- Sc$_4$Co$_2$Cu [No. 166], (0001) surface plane, film 21.1 angstroms in thickness: optB86b-vdW calculated band gap 0.00 eV